{"formula": "Ir", "sg": "Fm-3m", "case": "Al-F pair (Al on Ir's site and F off-centre on a vacant Ir site), 108-site supercell, 1.81 Å apart, on lattice sites 2.72 Å apart, sharing no host neighbours, F beside 2 Ir", "xc": "r²SCAN", "closest F-Ir contact [angstrom]": 2.21, "off-centre shift of fluorine relative to its lattice site [angstrom]": 1.18}